First-principles data

compound	symmetry	system	functional	perpendicular strain ε⊥ along the (112̄0) normal [%]
D019 MoIr₃	-	-1.2% biaxial strain in the (11-20) plane	DFT (r2SCAN)	0.859
CsAcSe₂	No. 194	+0.8% biaxial strain in the (11-20) plane	DFT (r2SCAN)	-0.538